Calculated properties

formula	space group	system	theory	remark	heat of solution from its element [eV]
AlTiN₂	P4/mmm	dilute O(N)	DFT-r2SCAN	with a chemical potential of -2.84 eV for the replaced atom	-4.21